DFT results

## SrLa2O4 [#227], Hf_La, site fraction 1/8
r²SCAN+D3(BJ)-ATM results
total spin moment per cell: 1 μB
maximum local spin moment: 0.035 μB

## Ti6ZnAl [#200]
SevenNet-0 (machine-learned potential) results
cell volume per atom: 16.4 Å^3/atom

## Pd3CuIn2 [#123], (110) face, 6.9-Å-thick slab
HSE06 results
remark: doubtful
N(E) within ~0.2 eV of EF: 0.207 states/eV per atom

## β-H2CoO2, two-dimensional crystal, 1 monolayer
rMGGAC results
remark: doubtful: the run may have ended in a false, metastable or unconverged electronic or spin state
WF: 1.61 eV

## ordered Ta0.8Nb0.2Ir [#123]
PET-OMat-S (machine-learned potential) results
formation energy per atom: -0.58 eV per atom

## Hf3MoC2Si2 [#156], Va_C[0] (next to 6 Hf), periodic cell with 32 atoms
PBEsol results
N(E) within ~0.4 eV of EF: 0.373 states/eV per atom

## rhombohedral perovskite LaCuO3, Zr_Cu, site fraction 1/8
HSE06 results
remark: doubtful: a missing or small moment may come from starting with too little spin, or none
ΔE_sub: -10.86 eV

## Co2Ni5RuGe2Si6 [#1]
PBEsol results
calculated density: 7.438 g/cm³
mean distance to the closest neighbouring atom: 2.335 Å
lattice parameter along the a axis: 6.376 Å
lattice constant b: 6.379 Å
c: 6.387 Å
average distance from Ni to its 13 nearest neighbors: 2.582 Å

## Hf3Co2Si2Ge [#36]
SOGGA results
N(E) within ~0.4 eV of EF: 0.736 states/eV per atom
energy relative to the composition-weighted average of Hf3Co2Si3 and Hf3Co2Ge3 in their Cmcm forms: 15.32 meV atom⁻¹

## Ti4AlGeN2 [#187]
PBEsol results
elastic modulus C33: 316.9 GPa
elastic modulus C44: 136.7 GPa
Poisson's ratio (Voigt–Reuss–Hill average): 0.229
longitudinal acoustic velocity (polycrystalline average): 7.926 km/s
aggregate shear-wave velocity VS: 4.700 km/s
θD from elastic constants: 665.0 K

## IrAg2CuAl4 [#156], O_i[0], periodic cell with 32 atoms
r²SCAN results
greatest distance moved by any host atom: 0.755 Å

## In4NAs3 [#4], Sn_In (site 2 of 4), site fraction 1/16
LDA results
remark: doubtful: the moment doesn't fit the electron count, so bands are partly filled on this k-mesh
total spin moment per cell: 0.739 μB
maximum local spin moment: 0.145 μB

## ScF3 [#221], Cl_F, site fraction 1/24
HSE06 results
calculated largest spacing between adjacent energy levels near the Fermi level: 6.766 eV
calculated HOMO-LUMO energy gap ΔEHL: 6.766 eV

## Sc5Pd2Au [#140], Va_Sc[0] (12-fold site), 32-atom simulation cell, with respect to the elemental phases
PBEsol results
formation enthalpy: 2.12 eV

## Cs2AgCl3 [Pnma], neutral H interstitial, 48-atom cell
r²SCAN+D3(BJ) results
total spin moment per cell: 1 μB
maximum local spin moment: 0.250 μB

## cubic BaFeO3, Cl_O, site fraction 1/24
PBEsol results
remark: doubtful
ΔE_sub: 1.79 eV